Computed values

DFT (r2SCAN) run on zircon-type HfSiO4, F at the O position neighboring Ti at the Hf position, charge +1, Cs symmetry, atom: the defect's F, with 1 Si and 1 Hf as neighbours finished: valence angle ∠(Si–F–Hf) = 163 deg